Computed values

crystal	symmetry	case	method	remark	energy of substitution [eV]
Ga₆P₂AsSb₃	P3m1	Si-for-Sb substitution (site 2 of 3), 1 in 9	TPSS	doubtful: it includes the strain energy of another functional's geometry	0.30
copper(I) nitrate	R3̄c	Ag-for-Cu substitution, 1 in 8	MS1	doubtful: it includes the strain energy of another functional's geometry	0.06
NpS₂	P4/nmm	P-for-S substitution (8-fold site), 1 in 16	r²SCAN	-	-1.29
LaPt4Zn	F-43m	Ag substituting for Pt, 1 in 16	GGA-PBEsol	-	0.86
Sr2Au	I4/mcm	Zn substituting for Au, 1 in 8	BEEF-vdW	doubtful: it includes the strain energy of another functional's geometry	1.21
In₃GaSe₄	R3m	Bi-for-Se substitution (site 3 of 4), 1 in 16	SevenNet-l3i5+D3(BJ) (machine-learned potential)	-	1.42
Sc₄Ru₂GaSn	R3̄m	Al-for-Ga substitution, 1 in 4	rev-vdW-DF2	doubtful: it includes the strain energy of another functional's geometry	0.26
ZrPtSe₂Te₂	P3m1	Cl-for-Se substitution (next to 3 Zr), 1 in 8	rVV10	-	-0.57
Cs2MoBr6	Fm-3m	Se substituting for Br, 1 in 24	SevenNet-0 (machine-learned potential)	-	0.94
Na₃CrCl₆	P3̄1c	Br-for-Cl substitution, 1 in 24	LDA	doubtful: it includes the strain energy of another functional's geometry	0.36
alpha-La₂W₂O₉	-	Ti-for-La substitution (site 1 of 2), 1 in 4	r2SCAN+D3(BJ)	-	4.61
gallium(II) sulfide	R3̄m	Ru-for-S substitution, 1 in 14	rVV10	doubtful: the cell isn't fully relaxed	4.36
Y₂RuFeSi₂	P4̄m2	Ga-for-Si substitution, 1 in 8	r²SCAN	-	0.93
GaAl3As4	I-42m	Zn substituting for Al (site 1 of 2), 1 in 15	HSE	doubtful: it includes the strain energy of another functional's geometry	1.67
Sc₅GeS₅	C2/m	Se-for-S substitution (site 2 of 3), 1 in 20	SevenNet-0 (machine-learned potential)	-	0.39
rocksalt scandium monosulfide	Fm3̄m	O-for-S substitution, 1 in 16	GGA-PBEsol	-	-1.00
CaTi₂O₄	Cmcm	Te-for-Ti substitution, 1 in 12	GGA-PBEsol	-	6.42
Sc4AgCu2Ga	R-3m	Pd substituting for Ag, 1 in 4	MS-B86bl	doubtful: it includes the strain energy of another functional's geometry	-1.27
LiLa₂FeO₆	R3̄	Se-for-Fe substitution, 1 in 4	N12	not the ground state	0.33
CuZnP₂O₇	C2	N-for-O substitution (site 1 of 4), 1 in 28	r2SCAN+rVV10	doubtful: it includes the strain energy of another functional's geometry	4.43
Ni₅Sb₂	P1̄	Sn-for-Sb substitution (10-fold site), 1 in 8	OFR2	doubtful: it includes the strain energy of another functional's geometry	-0.07
Ti₆PdBi	Pm3̄	Ge-for-Bi substitution, 1 in 4	HSE	-	-1.35
TiTa₂Si₂	P4/mbm	Al-for-Si substitution, 1 in 12	GGA-PBEsol	-	1.11
NbRhCu₄	F4̄3m	Ir-for-Rh substitution, 1 in 4	vdW-DF-cx	doubtful: it includes the strain energy of another functional's geometry	-0.02
Ti₃Ni₄	R3̄	Hf-for-Ti substitution, 1 in 12	PET-OMat-S (machine-learned potential)	-	-0.15
Cd₃SbBr₃	Pm	Ga-for-Cd substitution (site 1 of 3), 1 in 12	r²SCAN	doubtful	1.29
ScTlTe₂	R3̄m	Sb-for-Te substitution, 1 in 14	GGA-PBEsol	-	1.18
Zr2AgIn	I4/mmm	Mg substituting for In, 1 in 8	PET-OMat-S (machine-learned potential)	-	0.85
stannite CCdTS	-	Co-for-Cu substitution, 1 in 8	r²SCAN	doubtful: the run may have ended in a false, metastable or unconverged electronic or spin state	0.71
wolframite-type GaTaO4	P2/c	Al substituting for Ta, 1 in 4	GGA-PBEsol	-	5.02
tetragonal barium titanium oxide	P4mm	Sr-for-Ba substitution, 1 in 8	GGA-PBEsol	-	-0.10
TaSe2	P-6m2	Na substituting for Ta (site 3 of 3), 1 in 12	BEEF-vdW	-	1.72